At the PBE+D3(BJ) level, substitutional Br on the S site (site 1 of 3) in WMoS3Te (P-6m2) (substitution level 1/18) (remark: doubtful) shows a net spin moment of the cell of 0.006 μB and a largest spin moment on one atom of 0.001 μB.